[r2SCAN meta-GGA] PuMgS2 in P-3m1: average net Bader charge per Mg atom = 1.71 e, average net Bader charge per Pu atom = 1.43 e, average net Bader charge per S atom = -1.57 e
[r2SCAN meta-GGA] Ti4GeSb7 in Pm: average net Bader charge per Ti atom = 1.27 e, average net Bader charge per Ge atom = -0.54 e, average net Bader charge per Sb atom = -0.65 e
[r2SCAN meta-GGA] Pb2GaSe2O6BrF2 in P21: average net Bader charge per Pb atom = 1.47 e, average net Bader charge per Ga atom = 2.13 e, average net Bader charge per Se atom = 2.07 e, average net Bader charge per Br atom = -0.63 e, average net Bader charge per O atom = -1.16 e, average net Bader charge per F atom = -0.79 e
[r2SCAN meta-GGA] Mn5Co in C2/m: average net Bader charge per Mn atom = 0.12 e, average net Bader charge per Co atom = -0.60 e
[r2SCAN meta-GGA] SnRh4Zr3 in Pm: average net Bader charge per Zr atom = 1.62 e, average net Bader charge per Rh atom = -1.29 e, average net Bader charge per Sn atom = 0.30 e
[r2SCAN meta-GGA] Ga4Pd3Ni in R3: average net Bader charge per Ni atom = -0.22 e, average net Bader charge per Pd atom = -0.58 e, average net Bader charge per Ga atom = 0.49 e
[r2SCAN meta-GGA] SrIrPdSn2 in P4/nmm: average net Bader charge per Sr atom = 1.44 e, average net Bader charge per Ir atom = -1.46 e, average net Bader charge per Pd atom = -0.77 e, average net Bader charge per Sn atom = 0.39 e
[r²SCAN+U+rVV10] Rb4NaMn3Br12 in Im-3m: average net Bader charge per Rb atom = 0.88 e, average net Bader charge per Na atom = 0.86 e, average net Bader charge per Mn atom = 1.40 e, average net Bader charge per Br atom = -0.71 e
[r2SCAN meta-GGA] NbMnPd4 in C2/m: average net Bader charge per Nb atom = 1.25 e, average net Bader charge per Mn atom = 0.87 e, average net Bader charge per Pd atom = -0.53 e
[r2SCAN meta-GGA] Zn5Ni3 in I4/mmm: average net Bader charge per Ni atom = -0.26 e, average net Bader charge per Zn atom = 0.16 e
[r2SCAN meta-GGA] MnCu6Zn in C2/m: average net Bader charge per Mn atom = 0.68 e, average net Bader charge per Cu atom = -0.15 e, average net Bader charge per Zn atom = 0.23 e
[r2SCAN meta-GGA] InPd2Dy2 in P4/mbm: average net Bader charge per Dy atom = 1.56 e, average net Bader charge per Pd atom = -1.32 e, average net Bader charge per In atom = -0.49 e
[r2SCAN meta-GGA] Fe6GeSi in P4/mmm: average net Bader charge per Fe atom = 0.15 e, average net Bader charge per Ge atom = -0.49 e, average net Bader charge per Si atom = -0.40 e
[r2SCAN meta-GGA] Al3NbTi2 in Cmmm: average net Bader charge per Ti atom = 0.89 e, average net Bader charge per Nb atom = -0.30 e, average net Bader charge per Al atom = -0.50 e
[r2SCAN meta-GGA] Rh5Ti2Ge in Pbam: average net Bader charge per Ti atom = 1.56 e, average net Bader charge per Rh atom = -0.67 e, average net Bader charge per Ge atom = 0.25 e
[r2SCAN meta-GGA] Th6TcIn2 in P-62m: average net Bader charge per Th atom = 0.72 e, average net Bader charge per Tc atom = -1.73 e, average net Bader charge per In atom = -1.28 e